Simulation summary

rSCAN gives C substituting for N (1-fold site) in LiN3 (R-3m) (1 in 24) (remark: doubtful: it includes the strain energy of another functional's geometry) a substitutional energy of 2.7 eV.
r²SCAN predicts that a substitutional Hf impurity at the Ti site (Hf_Ti) (site 3 of 4) in triclinic O3 Ti1 V1 (P1, No. 1) (1/8 substitution) (remark: not the ground state) has a substitutional energy of -0.5 eV.
optB88-vdW predicts that a substitutional I impurity at the Te site (I_Te) (next to 3 K, 1 Sc and 2 Y) in monoclinic K2 Sc1 Te4 Y1 (P2/m, No. 10) (1/16 substitution) (remark: doubtful: it includes the strain energy of another functional's geometry) has a substitutional energy of 0.0 eV.
r²SCAN+D3(BJ) predicts that Ta substituting for Ti in ScHfTi2Sb2 (I4mm) (1 in 10) has a substitutional energy of 0.5 eV.
PET-OMat-S (machine-learned potential) gives Ni substituting for Sn in Ta3Sn (Pm-3n) (1 in 8) a substitutional energy of 0.4 eV.
PBEsol gives a substitutional Pd impurity at the Cu site (Pd_Cu) in tetragonal Bi3 Cu1 Hf2 (P-4m2, No. 115) (1/4 substitution) a substitutional energy of -0.9 eV.
PBEsol gives a substitutional Si impurity at the P site (Si_P) (site 2 of 2) in orthorhombic Al6 As3 Ga1 P4 (Imm2, No. 44) (1/8 substitution) a substitutional energy of 2.5 eV.
LDA predicts that a substitutional Ge impurity at the O site (Ge_O) in rock-salt calcia (Fm-3m, No. 225) (1/27 substitution) (remark: doubtful: it includes the strain energy of another functional's geometry) has a substitutional energy of 10.8 eV.
SevenNet-0 (machine-learned potential) gives a substitutional F impurity at the O site (F_O) (6-fold site) in orthorhombic lanthanum cuprate (1/16 substitution) a substitutional energy of -0.8 eV.
PET-OMat-S (machine-learned potential) gives a substitutional Bi impurity at the Se site (Bi_Se) (next to 1 Y) in monoclinic Ba2 In1 Se5 Y1 (P21, No. 4) (1/20 substitution) a substitutional energy of 3.3 eV.
PET-OMat-S (machine-learned potential) predicts that a substitutional As impurity at the Ni site (As_Ni) in tetragonal Ge1 Ni1 Pd1 (P4/nmm, No. 129) (1/8 substitution) has a substitutional energy of 2.7 eV.
PBEsol predicts that a substitutional Sn impurity at the Ga site (Sn_Ga) (site 2 of 2) in D022 HfGa3 (1/27 substitution) has a substitutional energy of 0.3 eV.
optB88-vdW gives a substitutional Ge impurity at the Al site (Ge_Al) in orthorhombic Al1 C2 Nb4 (Cmcm, No. 63) (1/4 substitution) (remark: doubtful: it includes the strain energy of another functional's geometry) a substitutional energy of -0.1 eV.
r²SCAN gives Zr substituting for La in La2Pd4GaAl3 (C222) (1 in 6) a substitutional energy of 1.3 eV.
PBEsol predicts that a substitutional Cl impurity at the O site (Cl_O) in hexagonal C1 Cd1 F1 K1 O3 (P-6c2, No. 188) (1/18 substitution) has a substitutional energy of 4.1 eV.
r²SCAN gives a substitutional Co impurity at the Pd site (Co_Pd) (site 2 of 2) in orthorhombic Ge2 Na1 Pd3 (Imma, No. 74) (1/18 substitution) a substitutional energy of 1.4 eV.
PET-OMat-S (machine-learned potential) predicts that a substitutional Zr impurity at the Nb site (Zr_Nb) (site 3 of 3) in triclinic Ca1 Nb3 O8 (P1, No. 1) (1/9 substitution) has a substitutional energy of -3.3 eV.
HSE06 gives a substitutional Zn impurity at the Ni site (Zn_Ni) in monoclinic Ca1 Ga8 Ni4 (C2/m, No. 12) (1/8 substitution) a substitutional energy of 1.1 eV.
PET-OMAD-S (machine-learned potential) gives As substituting for Sb (next to 3 Al and 1 Ga) in GaAl3Sb4 (Pmm2) (1 in 16) a substitutional energy of -0.4 eV.
HSE06 predicts that a substitutional Au impurity at the Pt site (Au_Pt) in monoclinic Ca3 Ga4 Pt2 (C2/m, No. 12) (1/6 substitution) has a substitutional energy of 0.9 eV.
MACE-MPA-0 (machine-learned potential) predicts that Hg substituting for Ga in Sr5Au2Ga (Fmmm) (1 in 4) has a substitutional energy of -0.4 eV.
HSE06 gives a substitutional Cd impurity at the Mg site (Cd_Mg) (site 1 of 2) in tetragonal Au4 Hf1 Mg3 (P4/mmm, No. 123) (1/12 substitution) a substitutional energy of 0.7 eV.
PBEsol gives a substitutional Hf impurity at the Hg site (Hf_Hg) in orthorhombic Cu2 Hg1 S4 Si1 (Pmn21, No. 31) (1/4 substitution) a substitutional energy of -1.2 eV.
r²SCAN gives a substitutional As impurity at the Se site (As_Se) (site 4 of 5) in trigonal Mo3 S3 Se5 V1 (P3m1, No. 156) (1/15 substitution) (remark: doubtful: it includes the strain energy of another functional's geometry) a substitutional energy of 1.6 eV.